{"formula": "LaNiCu", "sg": "P-6m2", "xc": "r2SCAN", "mean Bader basin volume (La) [Å³]": 22.2, "mean Bader basin volume (Ni) [Å³]": 19.0, "mean Bader basin volume (Cu) [Å³]": 18.3}
{"formula": "Au2 P1 Rb1 S4", "sg": "I222, No. 23", "xc": "r2SCAN+rVV10", "mean Bader basin volume (Rb) [Å³]": 27.7, "mean Bader basin volume (Au) [Å³]": 27.2, "mean Bader basin volume (P) [Å³]": 10.9, "mean Bader basin volume (S) [Å³]": 26.8}
{"formula": "Ba6PoSe5", "sg": "C2/m", "xc": "r2SCAN+rVV10", "mean Bader basin volume (Ba) [Å³]": 28.9, "mean Bader basin volume (Po) [Å³]": 55.3, "mean Bader basin volume (Se) [Å³]": 44.5}
{"formula": "Ba3OTe2", "sg": "Pnma", "xc": "r2SCAN+rVV10", "mean Bader basin volume (Ba) [Å³]": 29.3, "mean Bader basin volume (O) [Å³]": 19.1, "mean Bader basin volume (Te) [Å³]": 55.5}
{"formula": "Ga5 Sn1 Sr2", "sg": "Cmcm, No. 63", "xc": "r2SCAN", "mean Bader basin volume (Sr) [Å³]": 19.9, "mean Bader basin volume (Ga) [Å³]": 23.2, "mean Bader basin volume (Sn) [Å³]": 35.7}
{"formula": "C12H14N2O6P2Zn", "sg": "P-1, No. 2", "xc": "r2SCAN+rVV10", "mean Bader basin volume (N) [Å³]": 12.9, "mean Bader basin volume (H) [Å³]": 5.4, "mean Bader basin volume (Zn) [Å³]": 10.0, "mean Bader basin volume (C) [Å³]": 10.2, "mean Bader basin volume (P) [Å³]": 3.4, "mean Bader basin volume (O) [Å³]": 16.8}
{"formula": "Hf2 Mn1 Ni9", "sg": "P4/mmm, No. 123", "xc": "r2SCAN", "mean Bader basin volume (Hf) [Å³]": 11.9, "mean Bader basin volume (Mn) [Å³]": 10.3, "mean Bader basin volume (Ni) [Å³]": 12.4}
{"formula": "N1 S1 Y2", "sg": "P63/mmc, No. 194", "xc": "r2SCAN", "mean Bader basin volume (Y) [Å³]": 14.3, "mean Bader basin volume (N) [Å³]": 17.2, "mean Bader basin volume (S) [Å³]": 25.5}
{"formula": "P4 Rh6 Sr1", "sg": "P-6m2, No. 187", "xc": "r2SCAN", "mean Bader basin volume (Sr) [Å³]": 15.0, "mean Bader basin volume (Rh) [Å³]": 14.8, "mean Bader basin volume (P) [Å³]": 13.7}
{"formula": "Ga1 Mg2 P2 Ru5", "sg": "P4/mbm, No. 127", "xc": "r2SCAN", "mean Bader basin volume (Mg) [Å³]": 5.5, "mean Bader basin volume (Ru) [Å³]": 18.7, "mean Bader basin volume (Ga) [Å³]": 12.6, "mean Bader basin volume (P) [Å³]": 12.7}
{"formula": "Bi2TiO5", "sg": "Pnma", "xc": "r2SCAN", "mean Bader basin volume (Bi) [Å³]": 19.2, "mean Bader basin volume (Ti) [Å³]": 7.8, "mean Bader basin volume (O) [Å³]": 15.0}
{"formula": "Ca1 Mg1 Ni4", "sg": "F-43m, No. 216", "xc": "r2SCAN", "mean Bader basin volume (Ca) [Å³]": 11.9, "mean Bader basin volume (Mg) [Å³]": 6.2, "mean Bader basin volume (Ni) [Å³]": 16.4}
{"formula": "Ag1 I1 Sr1 Te1", "sg": "R-3m, No. 166", "xc": "r2SCAN+rVV10", "mean Bader basin volume (Ag) [Å³]": 23.4, "mean Bader basin volume (Sr) [Å³]": 20.1, "mean Bader basin volume (Te) [Å³]": 39.4, "mean Bader basin volume (I) [Å³]": 55.3}
{"formula": "Mg8 Y3", "sg": "R-3m, No. 166", "xc": "r2SCAN", "mean Bader basin volume (Y) [Å³]": 25.4, "mean Bader basin volume (Mg) [Å³]": 24.0}
{"formula": "In2 S2 Te1", "sg": "I41md, No. 109", "xc": "r2SCAN+rVV10", "mean Bader basin volume (In) [Å³]": 20.0, "mean Bader basin volume (Te) [Å³]": 51.0, "mean Bader basin volume (S) [Å³]": 31.9}
{"formula": "Al3 Au7 La2", "sg": "P2/m, No. 10", "xc": "r2SCAN", "mean Bader basin volume (La) [Å³]": 22.0, "mean Bader basin volume (Au) [Å³]": 23.8, "mean Bader basin volume (Al) [Å³]": 10.6}